compound  symmetry  theory  result
tetragonal GaReSi  P4/nmm  r²SCAN  net magnetization 0.0 Bohr magnetons per atom
trigonal Al5ScN5  P3m1  r²SCAN  bulk modulus 182 GPa